a free-standing (111) film of 5 cation layers cut from polar orthorhombic (Pca21) HfO2 (polar axis c, at -3% biaxial strain, bare, faces named by its polarization as cut) was studied in PBEsol on r2SCAN+rVV10 geometries (remark: not checked against measurements), where its energy of the equally strained crystal that it was cut from relative to the bulk monoclinic (P21/c) phase without strain equals 143.3 meV per cation.